compound; symmetry; method; λ_ep
LiCaCu₂As₂; P3̄m1; linear response in PBEsol; 0.30